Computed values

According to PBE, a Va_Cs^{×} center in CsGaS2-mC16 (32-atom host supercell) has a mean outward shift of the defect site's first shell of neighbours of 0.101 Å and a largest shift of a host atom of 0.400 Å.
At the PBE level, a Va_Ta^{×} center (site 1 of 3) in ordered Ta1.5Nb0.5O5 (space group Amm2) (28-atom host supercell) shows a mean outward shift of the defect site's first shell of neighbours of -0.028 Å and a largest shift of a host atom of 0.226 Å.
According to PBE, a Va_O^{×} center in CaO (space group I4/mmm) (+3% biaxial strain in the (001) plane, 32-atom supercell) has a mean outward shift of the defect site's first shell of neighbours of 0.064 Å and a largest shift of a host atom of 0.077 Å.
According to LDA, a neutral Al vacancy (site 4 of 4) in Co3Al8 (space group C2/m) (33-atom cell) has a mean outward shift of the defect site's first shell of neighbours of -0.096 Å and a largest shift of a host atom of 1.199 Å.